Simulation summary

C4H4O4Br2 in C2/c | HSE06 | calculated band gap 5.08 eV
CrSi4O10 in P-1 | r2SCAN+U | calculated band gap 2.05 eV
Zn2IrGe in P63/mmc | r2SCAN | calculated band gap 0.00 eV
Pt2Pd9Ni in P4/mmm | HSE06 | calculated band gap 0.00 eV